{"formula": "TiMoCN", "sg": "P3m1", "case": "Si substituting for C (site 2 of 2), 1 in 8", "xc": "r²SCAN", "energy of substitution [eV]": 2.3}
{"formula": "Y2Sc2AlN5", "sg": "R3m", "case": "O_N (next to 6 Y), 1 out of 15", "xc": "PBEsol", "remark": "doubtful", "energy of substitution [eV]": -3.2}
{"formula": "perovskite potassium trifluoromagnesate", "case": "Ag_K, 1 out of 7", "xc": "PBEsol", "energy of substitution [eV]": 4.3}
{"formula": "zinc-blende aluminium nitride", "case": "In_Al, 1 out of 27", "xc": "revPBE+D3", "remark": "doubtful: it includes the strain energy of another functional's geometry", "energy of substitution [eV]": 3.7}
{"formula": "Li15Si4", "sg": "I-43d", "case": "As_Si, 1 out of 8", "xc": "PBE", "remark": "doubtful: it includes the strain energy of another functional's geometry", "energy of substitution [eV]": -2.0}
{"formula": "Ti4C3", "sg": "R-3m", "case": "Cd_Ti (site 2 of 2), 1 out of 16", "xc": "PBEsol", "energy of substitution [eV]": 3.0}
{"formula": "gallium monoarsenide", "case": "Al_Ga, 1 out of 16", "xc": "PBE", "remark": "doubtful: it includes the strain energy of another functional's geometry", "energy of substitution [eV]": -0.3}
{"formula": "moncheite (platinum ditelluride)", "case": "Br_Te, 1 out of 18", "xc": "PET-OMAD-S (machine-learned potential)", "energy of substitution [eV]": 0.3}
{"formula": "GeSi5N8", "sg": "I-4", "case": "C_N (next to 1 Ge and 2 Si), 1 out of 16", "xc": "PBEsol", "energy of substitution [eV]": 3.2}
{"formula": "2H-MoS2", "sg": "P63/mmc", "case": "P substituting for S, under +0.75% of biaxial strain in the (0001) plane, 1 in 16", "xc": "vdW-DF-cx", "remark": "doubtful: it includes the strain energy of another functional's geometry", "energy of substitution [eV]": 1.8}
{"formula": "HfZrN2", "sg": "P4/mmm", "case": "Ta_Zr, doped at 1 in 8, biaxially strained by -0.8% in the (001) plane", "xc": "revPBE", "remark": "doubtful: it includes the strain energy of another functional's geometry", "energy of substitution [eV]": 1.6}
{"formula": "orthorhombic platinum monogermanide", "case": "Sn_Ge, 1 out of 16", "xc": "rev-vdW-DF2", "remark": "doubtful: it includes the strain energy of another functional's geometry", "energy of substitution [eV]": 0.4}
{"formula": "sodium lutetium sulfide", "sg": "R-3m", "case": "Bi_S, 1 out of 14", "xc": "PBEsol", "energy of substitution [eV]": 4.6}
{"formula": "Sr2TiTaO6", "sg": "P4/mmm", "case": "Sn_Ti, 1 out of 4", "xc": "r²SCAN", "energy of substitution [eV]": 5.7}
{"formula": "Ga3AlN3As", "sg": "P3m1", "case": "C_N (site 3 of 3), 1 out of 12", "xc": "SevenNet-l3i5 (machine-learned potential)", "energy of substitution [eV]": 1.1}
{"formula": "Co3NiGeSi3", "sg": "R3", "case": "Cu_Ge, 1 out of 4", "xc": "vdW-DF-cx", "remark": "doubtful: it includes the strain energy of another functional's geometry", "energy of substitution [eV]": -0.1}
{"formula": "LaCu2Ge2", "sg": "I4/mmm", "case": "Al_Ge, 1 out of 10", "xc": "PBEsol", "remark": "doubtful: it includes the strain energy of another functional's geometry", "energy of substitution [eV]": 0.5}
{"formula": "Sn2Si3C4Ge", "sg": "Cm", "case": "N_C (site 3 of 4), 1 out of 12", "xc": "r²SCAN", "energy of substitution [eV]": 0.3}
{"formula": "WSSe", "sg": "P3m1", "case": "Cl substituting for Se (site 1 of 4), 1 in 12", "xc": "AM05", "remark": "doubtful: it includes the strain energy of another functional's geometry", "energy of substitution [eV]": 1.3}
{"formula": "InAlO3", "sg": "R32", "case": "Ti substituting for Al, 1 in 8", "xc": "PBE", "energy of substitution [eV]": 0.6}
{"formula": "Ga3AlO6", "sg": "Cm", "case": "Pb_Ga (site 2 of 3), 1 out of 9", "xc": "RPBE", "remark": "doubtful: it includes the strain energy of another functional's geometry", "energy of substitution [eV]": 3.8}
{"formula": "Y3Sc2AlN6", "sg": "P3m1", "case": "Ti_Sc (site 2 of 2), 1 out of 6", "xc": "PBE", "energy of substitution [eV]": 0.4}
{"formula": "InGaO3", "sg": "R32", "case": "Mo_In, 1 out of 8", "xc": "PBEsol", "remark": "doubtful: it includes the strain energy of another functional's geometry", "energy of substitution [eV]": 0.7}
{"formula": "W2CuAl5", "sg": "Cmmm", "case": "Ni_Cu, doped at 1 in 4, biaxially strained by +1.6% in the (110) plane", "xc": "PBE", "energy of substitution [eV]": 0.0}
{"formula": "Ge7Si5", "sg": "P3m1", "case": "Bi_Si (site 4 of 5), 1 out of 15", "xc": "PBE", "energy of substitution [eV]": 1.2}
{"formula": "WMoS4", "sg": "R3m", "case": "In_Mo, 1 out of 4", "xc": "PET-OMAD-S+D3(BJ) (machine-learned potential)", "energy of substitution [eV]": 4.9}
{"formula": "Ta3Fe", "sg": "Fm-3m", "case": "substitutional vanadium on the Ta site (next to 4 Fe and 4 Ta), 1 out of 24", "xc": "PBEsol", "energy of substitution [eV]": 0.2}
{"formula": "Mn2SSe", "sg": "R-3m", "case": "Cl_Se, 1 out of 7", "xc": "SevenNet-l3i5 (machine-learned potential)", "energy of substitution [eV]": -0.3}
{"formula": "Mo2SSe3", "sg": "P3m1", "case": "Fe_Mo (next to 6 Se), 1 out of 8", "xc": "PBE+D3(BJ)", "energy of substitution [eV]": 2.3}
{"formula": "zinc telluride", "case": "Se_Te, 1 out of 16", "xc": "PET-OMat-S (machine-learned potential)", "energy of substitution [eV]": -0.4}
{"formula": "BiSbTe3", "case": "Cd_Sb in a sheet, 1 out of 4", "xc": "BLYP", "remark": "doubtful: it includes the strain energy of another functional's geometry", "energy of substitution [eV]": 0.3}
{"formula": "B1 hafnium(IV) carbide", "case": "Ge_C, 1 out of 16", "xc": "r²SCAN", "energy of substitution [eV]": 3.5}